| Crystal | Case | Method | Remark | Binding energy offset of the hafnium 4f7/2 photoemission peak from the substrate's own peak [eV] |
|---|---|---|---|---|
| pristine (001) facet of m-HfO₂ | surface Hf atom (bonded to 5 O, and to O of the adsorbate; 1.3 Å below the adsorbate-free surface's top heavy atom) beside intact adsorbed Mo(CO)6, at a coverage of 0.95/nm² | PBEsol ΔSCF on r²SCAN+rVV10 geometries | its lab check passed, but had no case like this; the surface is metastable, as it has a lower form; a bond of the surface opens; less sure for a transition metal in a compound | -0.08 |